Calculations on trigonal ordered Sn0.25Ge0.5625Si0.1875 (space group P3m1, no. 156) with GFN1-xTB (tight binding) yield a shear modulus (Hill average) of 23.38 GPa, a Young's modulus (Hill average) of 62.46 GPa, an elastic constant C11 of 91.03 GPa, an elastic constant C12 of 50.54 GPa, an elastic constant C13 of 42.38 GPa and an elastic constant C33 of 119.6 GPa.

Calculations on a two-dimensional (2D) nanosheet of vulcanite (copper monotelluride) (space group Pmmn, no. 59) (1 layer) with PET-MAD-S 1.6 (machine-learned potential) (remark: doubtful: it includes the strain energy of another functional's geometry) yield an energy of formation of -0.07 eV/atom.

With DFT-LDA, we obtain for cubic boron arsenide (space group F-43m, no. 216) a theoretical band gap of 1.14 eV. In the lab, it shows a band gap of 1.82 eV (zincblende).

With DFT-LDA, we obtain for Cl substituting for Br in InBr (space group Cmcm) (1 in 12) (remark: doubtful: it includes the strain energy of another functional's geometry) a substitution energy of -0.12 eV.